Within HISS, a substitutional Br impurity at the F site in BaZnCO$_{3}$F$_{2}$ (P6$_{3}$/m) (1 of 12 replaced) is found to have a calculated largest energy gap near the Fermi level of 7.393 eV and a calculated ε(lowest unoccupied) − ε(highest occupied) of 7.393 eV.
Within HSE, a substitutional Ga impurity at the Pt site in Sr$_{2}$TiPtO$_{6}$ (I4/m) (1 of 4 replaced) is found to have a calculated largest energy gap near the Fermi level of 2.477 eV, a calculated ε(lowest unoccupied) − ε(highest occupied) of 0.000 eV and a maximum atom-resolved spin moment of 0.198 μ_B.